Simulation summary

We ran r2SCAN on an ordered alloy with Fe substituting for 1 of 8 Ti atoms in TiN in Fm3̄m (neutral Ti7FeN8 cell of symmetry Fm-3m, in tension along [100], other stresses relaxed) and found that its true tensile stress (at 15% tensile strain) is 32.3 GPa, its true tensile stress (at 17.5% tensile strain) is 32.0 GPa and its true tensile stress (at 20% tensile strain) is 30.9 GPa.
When HfN in Fm-3m (in tension along [111], other stresses relaxed) is calculated with PBEsol, the true tensile stress (at 15% tensile strain) is 46.9 GPa and the true tensile stress (at 17.5% tensile strain) is 54.3 GPa.
We ran RPBE on NbN in Fm-3m (under a constant hydrostatic pressure of 4 GPa, in tension along [111], other stresses relaxed, stress and strain counted from the hydrostatic state) (remark: in r2SCAN the structure is unstable, or nearly so, even before it's strained) and found that its true tensile stress (at 60% tensile strain) is 90.9 GPa.
We ran r2SCAN+rVV10 on BN in P6₃/mmc (layered hexagonal polymorph under tensile loading along [21̄1̄0], other stresses relaxed) (remark: past the first instability in r2SCAN+rVV10) and found that its true tensile stress (at 40% tensile strain) is 116.0 GPa.